Calculated properties

At the LDA level, neutral interstitial carbon (Cᵢ) in γ-nickel (27 atoms per supercell) shows a density of states N(E) averaged over approximately EF ± 0.4 eV of 1.442 states/eV per atom, a spin polarization near EF of -54.75 %, a cell spin magnetic moment of 12.8 Bohr magnetons and a largest atomic spin magnetic moment of 0.614 Bohr magnetons.
At the r²SCAN+SOC level, the (100) surface of TaRe (Cmmm) (7.9 Å film) shows an E_vac − EF of 4.1 eV.